DFT results

Sm2Zn(SO4)2(TeO3)2 in P-1 | r2SCAN | isochoric specific heat at 298 K 0.410 J/(g K)
MgIn2Te4 in I-4 | r2SCAN+rVV10 | isochoric specific heat at 298 K 0.220 J/(g K)